Computed values

DFT-r2SCAN gives Pd₄ScSn₂Y in R3̄m a principal EFG component V_zz at the Y site of -2.41 ×10²¹ V/m², an electric field gradient asymmetry η at the yttrium nucleus of 0.00, a principal EFG component V_zz at the Sc site of -1.06 ×10²¹ V/m², an electric field gradient asymmetry η at the scandium nucleus of 0.00, a magnitude of e²qQ/h at the Sc site of 5.61 MHz and a maximum scandium nuclear quadrupole resonance (NQR) frequency of 1.20 MHz.
DFT-r2SCAN predicts that CuTi₅ in P6̄2m has a principal EFG component V_zz at the Cu site of 0.31 ×10²¹ V/m², an electric field gradient asymmetry η at the copper nucleus of 0.00, a magnitude of e²qQ/h at the Cu site of 1.64 MHz and a maximum copper nuclear quadrupole resonance (NQR) frequency of 0.820 MHz.